Simulation summary

According to PBEsol ΔSCF on r2SCAN+rVV10 geometries, a surface Hf atom (bonded to 5 O, and to S of the adsorbate; 1.7 Å below the adsorbate-free surface's top heavy atom) beside reacted EtSH (split into C2H5S (on Hf) and H (on O)) on bare a-HfO2 surface (coverage 0.84 × 10¹⁴ cm⁻²) (remark: its lab check passed, but had no case like this; one small patch, and a learned potential made the glass; its calibration, in a metal, may not carry over; other products may be lower; less sure for a transition metal in a compound) has a core-level Hf 4f7/2 binding energy (from the vacuum level of the adsorbate-free surface, calibrated to one measured line) of 21.25 eV.